DFT results

According to DFT-LDA, P2SiWO8 [Pm, No. 6] has an electron band mass of 2.11 m₀.
At the DFT (PBEsol) level, Mg4NSbCl2 [I-4m2, No. 119] shows a computed minimum direct energy gap of 0.649 eV.
According to r2SCAN meta-GGA, ordered Zn3P0.5As1.5 [R-3m, No. 166] has a volume per atom of 19.5 A^3/atom.
According to DFT (PBE), Li2CuS2 [I-4, No. 82] has a mass density of 2.759 g/cm³, an average distance from each atom to its closest neighbor of 2.362 Å, a cell length a of 5.542 Å and a unit-cell edge length c of 11.10 Å.